Simulation summary

compound	symmetry	system	method	result
Rh2CuTi3	Cmmm	cell parameters taken from Rh2CuAl3	r²SCAN	lowest zone-centre optic mode frequency (negative when imaginary) -80.46 cm^-1
CaZrIr2	P4/mmm	under biaxial strain of -4.5% in the (001) plane, other dimensions fixed	HSE	theoretical band-gap energy 0.0 eV
BaSrW2O8	I-4m2	-	LDA+U	mean atomic volume 17 A^3/atom
Nb4Rh4Sn3Sb	P-43m	(111)-plane biaxial strain: -1%	r2SCAN+SOC	mean atomic volume 19 A^3/atom
TiNiGa	P-62m	(10-10)-plane biaxial strain: +1%	r2SCAN+SOC	average DOS within approximately ±0.2 eV of the Fermi level 0.542 states/eV per atom; E_strained − E_unstrained 2.328 meV per atom; mean in-plane normal stress in the tension-positive convention 2.622 GPa
InAlGa2P4	Pmm2	-	B1WC	enthalpy of mixing ΔH_mix from the Pmm2 end members InGa3P4 and InAl3P4 3.388 meV per atom
SrPd2As2	Fmmm	-	r²SCAN	average DOS within approximately ±0.4 eV of the Fermi level 0.411 states/eV per atom; VRH shear modulus G 37.36 GPa; VRH-averaged elastic modulus E 98.40 GPa; Poisson's ratio νH in the Hill approximation 0.317; vL (polycrystal) 4.308 km/s; polycrystalline shear wave velocity 2.231 km/s
NaCu3SSe	P3m1	-	PET-OMAD-S (machine-learned potential)	elastic constant C44 11.83 GPa; Poisson's ratio νH in the Hill approximation 0.274; vL (polycrystal) 2.832 km/s; polycrystalline shear wave velocity 1.579 km/s; ΘD (elastic) 189.8 K
KNaTeBrCl5	P1	-	r²SCAN	crystal density 2.568 g/cm³; average nearest-neighbor distance 2.667 Å; length of lattice vector a 6.763 Å; lattice constant b 6.975 Å; c-axis lattice parameter 7.049 Å; mean bond length at the Br site for 3-fold coordination 3.015 Å
InAl3P3Sb	P3m1	-	MACE-MPA-0 (machine-learned potential)	bulk modulus K 73 GPa
Cs2RbPF6	Fm-3m	cell parameters taken from Cs2RbAsF6	HSE	theoretical band-gap energy 5.1 eV
In3Ga4As7	R3m	-	HSE	theoretical direct band gap 0.540 eV